crystal, symmetry, system, theory, remark, ⁶⁹Ga quadrupole coupling constant [MHz], Voronoi spin population of the atom [electrons]
β-Ga2O3, C2/m, "Fe on Ga's site next to In on Ga's site, charge +1, spin 2, on the Ga site with 6 O at a mean 2.00 Å and the Ga site with 6 O at a mean 2.00 Å, about C1 symmetry, nucleus: Ga with 6 O at 1.91 to 2.13 Å, 3.03 Å from the atom with the most spin", DD-PBE0 on HSE06 geometries, the ground state is unsure, 13.6, 0.004
wurtzite GaN, P63mc, "As on N's site next to Ca on Ga's site, charge +2, spin 1/2, about C1 symmetry, nucleus: Ga with 3 N at 1.90 to 1.94 Å and 1 As at 2.38 Å, 2.38 Å from the atom with the most spin", PBEsol on HSE06 geometries, -, 29.6, 0.039
4H-silicon carbide, P6_3mc, "substitutional Ga on the Si site adjacent to substitutional Sc on the Si site (Ga_Si–Sc_Si), 4H polytype, charge -1, spin 1/2, on the hexagonal site of Si and the quasi-cubic site of Si, about Cs symmetry, nucleus: Ga with 4 C at 1.98 to 2.00 Å, part of the defect, 2.0 Å from the atom with the most spin", PBEsol on HSE06 geometries, -, 12.7, 0.009
alpha-Al2O3, R-3c, "Ga on Al's site next to a vacancy of O, charge -1, spin 1/2, about C1 symmetry, nucleus: Ga with 3 O at 1.99 to 2.21 Å, part of the defect and with the most spin", PBEsol on HSE06 geometries, -, 55.5, 0.285